DFT results

At the r²SCAN level, an O atom (bonded to 2 In and 1 Ga; to 3 In and 1 Ga without the defect; 2.37 Å from the defect) at an O vacancy (charge +2; the missing O was bonded to 2 In and 1 Ga; nearest metals Ga at 2.1 Å, In at 2.4 Å, In at 2.4 Å, Zn at 2.9 Å and In at 3.5 Å) in amorphous In-Ga-Zn oxide (In:Ga:Zn = 10:1:1) (remark: not checked against measurements; a learned potential made the glass; without the cell's charged background, about 0.2 eV higher per unit of positive charge; with the core hole its sign may differ) shows an initial-state O 1s binding-energy shift (relative to its element's mean in the defect-free film) of 0.26 eV and an initial-state O 1s binding-energy shift (relative to the same atom without the defect) of 0.43 eV.